First-principles data

We ran DFT-PBEsol on the orthorhombic MgCd2S2Se (1 0 0) surface (Imm2) (6.2 Å thick film) and found that its ionization energy is 5.92 eV.